Calculated properties

Task: estimate the a dielectric-dependent hybrid + SOC result for SrTiO3/Ca0.5Pb0.5Hf0.5Ge0.5O3 on SrTiO3(001) (remark: this method failed a lab check: barrier for electrons).
Answer: conduction band offset Ec(second layer) − Ec(first layer) 1.829 eV

Task: estimate the r2SCAN+rVV10 result for Cu6Sn5(001) on Cr5B3(101).
Answer: W_sep 3.22 J m⁻², closest atomic contact across the interface 2.09 Å and contact potential difference -0.05 eV

Q: What does r2SCAN+rVV10 give for PtSi(100) on cubic ZrO2(111) (remark: this method failed a lab check: work of separation)?
A: The W_sep is 1.90 J m⁻².

Task: estimate the r2SCAN+rVV10 with HSE06 band edges result for P63/mmc Ti2AlC(0001) on Fdd2 Sr3P4(010) (remark: this method failed a lab check: a barrier's change between two metals on one substrate).
Answer: ΦBn 0.54 eV and ΦBp 0.96 eV

Q: What does HSE06 + SOC give for Al0.4375Ga0.5625Sb/Al0.0625Ga0.9375Sb on Al0.0625Ga0.9375Sb(001)?
A: The conduction band offset Ec(second layer) − Ec(first layer) is -0.324 eV, the valence band offset Ev(first layer) − Ev(second layer) is -0.160 eV, the computed bandgap of the first layer is 1.121 eV and the computed bandgap of the second layer is 0.637 eV.

Task: estimate the a dielectric-dependent hybrid + SOC result for the YAlxIn1−xO3 (x = 0.5)/LaAlxIn1−xO3 (x = 0.75) interface, (001) orientation, at the in-plane lattice constant of LaAl0.75In0.25O3.
Answer: valence band offset Ev(first layer) − Ev(second layer) -0.203 eV, computed bandgap of the first layer 6.483 eV and computed bandgap of the second layer 6.290 eV

Task: estimate the r2SCAN+rVV10 result for 1T'-MoTe2(001) on SmRh(110).
Answer: W_sep 1.43 J m⁻², closest atomic contact across the interface 2.64 Å and contact potential difference 1.24 eV

Task: estimate the r2SCAN+rVV10 with HSE06 band edges result for CoGe(001) on a Rb2Se3(010) substrate (remark: this method failed a lab check: a barrier's change between two metals on one substrate).
Answer: ΦBn 0.28 eV and ΦBp 1.27 eV

Task: estimate the r2SCAN+rVV10 result for Ca(OH)2(0001) on Al(111) (remark: this method missed its lab check).
Answer: optical dielectric constant of the film along the surface normal 2.49

Task: estimate the r²SCAN result for H on an interstitial site at the interface of beta-Si3N4 with Si(111) (1.95×10¹⁴/cm²) (remark: an idealized interface; this method failed its lab check).
Answer: impurity energy at the interface relative to the Si interior -1.75 eV and dopant-induced potential step at the Si3N4/Si interface (positive when Si3N4 bands rise relative to Si) -0.10 eV

Task: estimate the r2SCAN+rVV10 result for the GaGeTe/SnSe2 vdW heterojunction (remark: unreliable, as it has next to no gap).
Answer: interlayer binding energy 12.74 meV/Å^2, interlayer spacing 3.586 Å and interfacial dipole -0.173 eV

Task: estimate the r2SCAN with HSE06 band edges result for Cu2As on AlGaN2(000-1) (remark: this method failed its lab check).
Answer: ΦBn 3.56 eV and ΦBp 0.62 eV